TiNbAs in Pmmn was studied in r2SCAN, where its mean interband ε2 from 800 to 2500 nm equals 46. triclinic BaGa2SiSe6 in P1 was studied in GW (G₀W₀@r2SCAN), where its calculated band gap equals 3.56 eV. Experiment gives BaGa2SiSe6 (trigonal, R3) a band gap of 2.88 eV. Within r2SCAN, tetragonal NbWMo14 in P4/mmm is found to have a nearest neighbours (Mo–Mo) of 2.72 Å, a nearest neighbours (W–Mo) of 2.73 Å and a nearest neighbours (Nb–Mo) of 2.75 Å. Within r2SCAN+rVV10, CsPbBrCl2 in P4/mbm is found to have a nearest neighbours (Pb–Cl) of 2.84 Å, a nearest neighbours (Pb–Br) of 2.99 Å and a nearest neighbours (Cs–Cl) of 3.57 Å. Within HSE06, triclinic CeSe2Br2 in P-1 is found to have a calculated band gap of 1.47 eV. Within r2SCAN+rVV10, C12H19N3O3 in P21 is found to have an energy above hull of 110 meV/atom, a cohesive energy of 4.63 eV/atom and a density of 1.32 g/cm³. Tl2PaPuS4 in P2/m was studied in r2SCAN+rVV10, where its states at the Fermi level per eV per atom of its element (Tl 6s) equals 0.001, its states at the Fermi level per eV per atom of its element (Tl 6p) equals 0.032, its states at the Fermi level per eV per atom of its element (Pa 6d) equals 0.30, its states at the Fermi level per eV per atom of its element (Pa 5f) equals 0.72, its states at the Fermi level per eV per atom of its element (Pu 6d) equals 0.15 and its states at the Fermi level per eV per atom of its element (Pu 5f) equals 0.96. orthorhombic VCrNiPt in Pmmm was studied in r2SCAN, where its calculated band gap equals 0.00 eV. orthorhombic ordered TiGe0.5Si1.5 in Pmmn was studied in r2SCAN, where its states at the Fermi level per eV per atom of its element (Ti 3d) equals 0.48, its states at the Fermi level per eV per atom of its element (Ge 4s) equals 0.003, its states at the Fermi level per eV per atom of its element (Ge 4p) equals 0.055 and its states at the Fermi level per eV per atom of its element (Si 3p) equals 0.064. hexagonal CoNiP in P-62m was studied in r2SCAN, where its plasma frequency equals 2.05 eV, its rms Fermi velocity equals 2.44 ×10⁵ m/s, its resistivity times mean free path equals 32.0 ×10⁻¹⁶ Ω m², its lowest plasma frequency equals 2.05 eV, its highest plasma frequency equals 2.06 eV and its resistivity times mean free path along best axis equals 26.2 ×10⁻¹⁶ Ω m². rhombohedral Na4Mn3TiSe8 in R-3m was studied in r2SCAN, where its volume equals 21.6 Å³ per atom. tetragonal Sr5MgGa4 in P4/mmm was studied in r2SCAN, where its formation energy equals -0.33 eV per atom. Within r2SCAN, monoclinic YPdCu in C2/m is found to have a volume of 18.6 Å³ per atom. tetragonal V12MoRu3 in P4/mmm was studied in r2SCAN, where its mean Bader charge (V) equals 0.49 e, its mean Bader charge (Mo) equals -0.89 e and its mean Bader charge (Ru) equals -1.65 e. Within r2SCAN, monoclinic LaCO in C2/m is found to have a bulk modulus of 93 GPa. Within r2SCAN shifted to the HSE06 gap, rhombohedral Rb3In3SnO8 in R-3m is found to have a refractive index at 589 nm (across c) of 1.89 and a refractive index at 589 nm (along c) of 1.81.